PBEsol on HSE06 geometries run on 4H-SiC (P63mc), C on Si's site next to Mg on Si's site, 4H polytype, charge 0, spin 1, on the hexagonal site of Si and the quasi-cubic site of Si, about C1 symmetry, nucleus: Si with 4 C at 1.85 to 1.88 Å, 1.85 Å from the atom with the most spin (remark: the ground state is unsure; the isotropic part lacks core polarization) finished: ²⁹Si isotropic hyperfine coupling constant = 18.8 MHz, axial component b of the ²⁹Si hyperfine tensor (A∥ = a + 2b) = 0.21 MHz